[r2SCAN] CaCu2Si2 (I4/mmm): maximum phonon frequency ω_max at the Gamma point (no NAC) = 405 cm⁻¹, minimum optical vibrational frequency = 110 cm⁻¹, in-phase vibration frequency of Ca and its periodic replicas = 190 cm⁻¹
[r2SCAN, from the Fermi surface] ZnSc₄N₃ (P6₃/mmc, No. 194): average plasma frequency ωp = 2.96 eV